| compound | space group | system | functional | remark | result |
|---|---|---|---|---|---|
| clean AlN(10-10) | - | surface N atom (bonded to H and 3 Al; level with the adsorbate-free surface's top heavy atom) beside reacted HBr (split into Br (on Al) and H (on N)), coverage 1.08 per nm² | r²SCAN+rVV10 | other products may be lower | bond distance R(N–H) 1.02 Å; d_min(N–Al) 1.88 Å; max. N-Al bond distance 1.91 Å |
| hydroxylated monoclinic-phase HfO2 (-111), OH site density 2.3 per nm² terminal plus 2.3 per nm² bridging | - | reaction Ru(chd)(CO)3 → Ru(chd)(CO)2* + CO (neutral ligand's displacement; chd = 1,3-cyclohexadiene), 1.31 nm² cell | transition-state theory on rev-vdW-DF2//r²SCAN+rVV10 | not checked against measurements | log10[k(100 °C)/s⁻¹], starting from the adsorbed state -3.2; log10[k(200 °C)/s⁻¹], starting from the adsorbed state 0.4; log10[k(300 °C)/s⁻¹], starting from the adsorbed state 2.7; log10[k(400 °C)/s⁻¹], starting from the adsorbed state 4.4 |
| a free-standing (-111) film of 8 cation layers cut from monoclinic (P21/c) Hf0.5Zr0.5O2 | - | Hf and Zr in alternate planes, in-plane lattice relaxed, with areas as cut, bare | r²SCAN+rVV10 | not checked against measurements | lower principal in-plane strain from the bulk's lattice (positive if tensile) -0.93 %; higher principal in-plane strain from the bulk's lattice (positive if tensile) -0.23 %; energy gained by relaxing the in-plane lattice 3.3 meV per cation |
| monoclinic ZrO2 (P21/c) with compensating vacancies on 1.56% of the O sites and 6.25 cat.% Al successively filling adjacent cation planes perpendicular to the b axis of the polar phase | - | stress-free, Zr30Al2O63 cell | DFT-LDA | not checked against measurements | minimum pseudocubic lattice parameter 5.072 Å; pseudocubic lattice parameter bpc, with apc ≤ bpc ≤ cpc 5.142 Å; max(apc, bpc, cpc) 5.249 Å |
| low quartz (silicon dioxide) | - | C_O-Cu_i associate, charge +1, spin 1, about C1 symmetry, nucleus: Si with 3 O at 1.60 to 1.68 Å and 1 C at 1.79 Å, 1.79 Å from the atom with the most spin | DD-PBE0 on HSE06 geometries | the ground state is unsure; the isotropic part lacks core polarization | isotropic ²⁹Si hyperfine parameter A_iso 28.9 MHz; anisotropic ²⁹Si hyperfine constant b (A∥ = a + 2b) -1.27 MHz |
| β-Si3N4(0001) bearing 6.0 NH2 groups and 6.0 NH groups per nm² | - | reaction N-H* + SiI4 → N-SiI3* + HI (first ligand exchange), 1.50 nm² cell | HSE06-D3(BJ)//r²SCAN+rVV10 with a ωB97M-V cluster correction | r2SCAN+rVV10 missed its lab check on barriers; a lower path may exist | Ea (relative to the adsorbed state) 0.94 eV; transition-state energy relative to the separated reactants 0.28 eV; ΔE‡_rev (adsorbed products) 1.41 eV; ΔE‡_overall, largest rise from any state to a subsequent one, desorption step included 0.94 eV |
| rutile titania | P42/mnm | C_i defect | r²SCAN with HSE06 band edges + a polaron self-interaction correction | a lower state may be missing | zero-phonon transition energy for hole capture by the q = +3 defect 3.09 eV; structural relaxation energy after a defect of charge +3 captures a hole 0.77 eV; average phonon energy for hole capture in charge state +3 87 meV; Huang–Rhys factor (lower bound) for hole capture in the +3 charge state 8.8; classical NMP hole-capture barrier (initial charge state +3) 1.76 eV; emission FWHM at 300 K for hole capture in charge state +3 0.63 eV |
| amorphous oxide of In and Zn in the atomic ratio 5:1 | - | In atom (bonded to 4 O at 2.04 to 2.09 Å), defect-free, quenched sample 1 | HSE06 on r²SCAN geometries | such values missed their lab check, which had only other elements; a learned potential made the glass | C_Q(¹¹⁵In) 178 MHz |
| bare Ru(0001) | - | reaction RuCp2 → Ru(C5H5)* + C5H5* (dissociative adsorption), 1.01 nm² cell | r²SCAN+rVV10 | not checked against measurements | reaction energy relative to the separated reactants -3.38 eV; energy of the product at the best site found, relative to the separated reactants -3.62 eV |
| OSiO* → SiO* + O* on Mo(321) | - | - | rev-vdW-DF2 | - | TS O···Si distance (bond cleavage) 2.12 Å; ν‡ (magnitude of the imaginary frequency, fixed slab) 204 1/cm; q_Bader(ads) at the TS -1.63 e; zero-point vibrational energy correction to the forward reaction barrier -0.04 eV |
| AlCl2I on the Al/Rh-terminated (110) surface of RhAl | - | - | RPBE//rev-vdW-DF2 | the same calculation in rev-vdW-DF2 missed its lab check on binding energies; a pose with a barely broken bond is lower; some starts fell apart, so it may be short-lived | harmonic Gibbs free energy of adsorption at 10 Pa and 200 °C 0.04 eV; harmonic Gibbs free energy of adsorption at 10 Pa and 300 °C 0.30 eV; harmonic Gibbs free energy of adsorption at 10 Pa and 400 °C 0.55 eV |
| amorphous InGaZnO4 of low density (5.24 g/cm³) | - | In atom (with a share of the trapped electrons; neighbours O at 2.04 and 2.19 Å; nearest metal In at 2.86 Å; 1.75 Å from the defect) at an O vacancy (charge 0; the missing O was bonded to 2 In and 2 Zn; nearest metals In at 1.8 Å, In at 2.2 Å, Zn at 2.5 Å and Zn at 2.6 Å) | r2SCAN meta-GGA | a learned potential made the glass | defect-induced increase in the s-electron population of the atom's sphere 0.23 |
| CH3CH(C)NC(CH3)N* → CH3C(N)N* + CH3CHC* on Co(0001) | - | - | rev-vdW-DF2 | not checked against measurements | reaction energy with each species adsorbed separately -0.18 eV |
| SnO2 (P42/mnm) with Cl on 1.04% of the O sites (5.7×10²⁰ cm⁻³) | - | periodic array of neutral dopants, at the undoped r2SCAN lattice, site symmetry mm2, no spin-orbit coupling | r2SCAN meta-GGA | the same calculation in HSE06 missed its lab check; another form is close in energy, and other methods may prefer it | calculated ΔEg (undoped host, same electron density, jellium background) -0.003 eV; absorption-edge upshift ΔE (undoped host + jellium, same electron concentration n) 1.026 eV; m*_opt (undoped host + jellium, same electron concentration) 0.344 m_0; Drude plasma frequency of the pristine host with the same electron concentration and a uniform compensating background 1.52 eV |
| dissociative electron ionisation of an isolated FeBr2 molecule giving neutral FeBr, Br⁺ and 2 outgoing electrons | - | - | PBE0-D3(BJ)//ωB97X-D3(BJ) | not checked against measurements; a ground state's spin is unsure | 0 K thermochemical threshold energy 15.80 eV |
| Si (elemental silicon) | - | Ge_Si-Co_i associate, charge +1, spin 1, about C2v symmetry, nucleus: Si with 4 Si at 2.35 to 2.36 Å, 4.52 Å from the atom with the most spin, mean of 4 alike | HSE06 hybrid DFT | the isotropic part lacks core polarization | isotropic ²⁹Si hyperfine parameter A_iso -3.74 MHz; anisotropic ²⁹Si hyperfine constant b (A∥ = a + 2b) -0.51 MHz |
| amorphous Ta2O5 network | - | one H2O molecule, at one cell's lowest site, centred 2.45 Å from the nearest atom of the undisturbed glass, closest contact H to O 1.88 Å, at rest | r²SCAN+rVV10 | a learned potential made the glass; for the intact gas, which may also react with the glass | net charge of the molecule from Bader analysis 0.05 e; maximum intramolecular bond length d_max 0.979 Å; maximum displacement d_max of any glass atom 0.21 Å; strain energy of the glass network 0.60 eV |
| Rh(111) surface under thermal ALD of Rh with [RhCl(CO)2]2 and CH3CH2OH supplied in turn | - | doses: 10 Pa for 2 s then 100 Pa for 10 s, with 5 s purges | a mean-field microkinetic model on r²SCAN+rVV10//rev-vdW-DF2 (worse than guessing on published processes) | this model missed its lab check; the model has no sink for the precursor's carbon, so any that stays limits growth; the slab's lower magnetic state isn't used; no growth of Rh; that may be false, as this functional puts deposition too far uphill | net Rh GPC at 200 °C 0.00 atoms/nm² |
| gas-phase dissociative ionization e⁻ + Ga(NMe2)2 → Ga(NMe2) + NMe2⁺ + 2 e⁻ | - | - | CCSD(T)//ωB97X-D3(BJ) | not checked against measurements; a ground state's spin is unsure; the ion is taken intact, though it has a lower isomer | 0 K thermochemical threshold energy 10.04 eV |
| Y2O3 on SiO2 (both amorphous) | - | O atom (bonded to 2 Si at 1.62 to 1.64 Å with an angle of 130°; 5.7 Å into the amorphous SiO2 from the interface) in a stack | HSE06 hybrid DFT | one small model of the interface | IAO atomic charge of oxygen in the electronic ground state -0.91 e |
| aqueous conversion of [Ca(C2O4)(H2O)6] (dodecahedral, singlet, ligand bound by 2 carboxyl O) to [Ca(C2O4)(H2O)4] (octahedral, singlet, ligand bound by 2 carboxyl O) | - | balanced by liquid water; ligand, in any protonation state: oxalate | PBE0-D3(BJ)/SMD//B3LYP-D4 with no outer waters | not checked against measurements | ΔG°(25 °C) -7.2 kJ/mol |
| single Ca atom on freestanding pristine monolayer 1H-MoTe2 | - | - | r²SCAN+rVV10 | not checked against measurements; assumes that the spin changes freely | penetration barrier through the sheet from the landing site 1.90 eV |
| free-standing GaS monolayer with an Bi adatom | - | - | r²SCAN+rVV10 + SOC | its spin or shape changed in this method; such values missed their lab check | acceptor ionization energy (0/-) 3.21 eV; (0/-) acceptor level below the conduction band -0.41 eV; (0/-1) transition level referenced to vacuum -3.28 eV |
| a free-standing (101) film of 8 cation layers cut from polar orthorhombic (Pca21) ZrO2 | - | polar axis c, with 1 × (O replaced by N on the positive face and O replaced by F on the negative face) per 37 Å² cell | r²SCAN+rVV10 | not checked against measurements | mean bond length of N bound to 4 cations (inside the film) 2.11 Å; mean Bader charge of N bound to 4 cations (inside the film) -1.61 e |